First-principles data

| Compound | Case | Functional | Remark | Base-10 logarithm of the ratio of uptake rates on H-passivated Ge versus SiO2 at 400 °C | Base-10 logarithm of the ratio of uptake rates on H-passivated Ge versus SiO2 at 500 °C | Base-10 logarithm of the ratio of uptake rates on H-passivated Ge versus SiO2 at 600 °C |
|---|---|---|---|---|---|---|
| (2×1)-reconstructed Ge(100) with each dimer atom capped by a single H compared with amorphous SiO2 bearing 4.1 OH/nm² | initial uptake of Si2H6 with no inhibitor, gas-phase precursor at a pressure of 10 Pa | transition-state theory on rev-vdW-DF2//r2SCAN+rVV10 (no better than guessing on published processes) | this method missed its lab check on sticking probabilities; first steps on ideal surfaces, not a film's selectivity; one patch of a glass that a learned potential made; the slab has a lower form; this approach missed its lab check on selectivity | 0.2 | 0.5 | 0.7 |